First-principles data

* Fe₂PtNi₉ in P4/mmm: DFT-PBEsol net magnetic moment 0.93 μB/atom
* θ-Al₂O₃ in C2/m: WC hole mass (harmonic mean over directions) 3.785 m_e